First-principles data

Crystal; Case; Functional; Remark; Mean Born effective charge Z*aa of Ba [e]; Average Ba Born charge Z* parallel to b [e]; ⟨Z*cc⟩ of Ba [e]; Mean Born effective charge Z*aa of Zr [e]; Average Zr Born charge Z* parallel to b [e]; ⟨Z*cc⟩ of Zr [e]
Zr-site co-substituted BaZrO3 perovskite (1 Ga + 1 Nb, 8-f.u. cell); lowest-energy configuration found, zero stress, space group C2/m, pseudocubic axes with a ≤ b ≤ c; PBEsol on r²SCAN+rVV10 geometries; "not checked against measurements; its symmetry isn't settled"; 2.75; 2.75; 2.77; 6.14; 6.14; 6.14
perovskite BaZrO3 with 1 Ga for Zr and 1 Ta for Zr in 8 formula units; lowest arrangement found, stress-free, space group P4/m, pseudocubic axes a ≤ b ≤ c; PBEsol on r²SCAN+rVV10 geometries; "not checked against measurements; its symmetry isn't settled"; 2.76; 2.76; 2.76; 6.07; 6.08; 6.08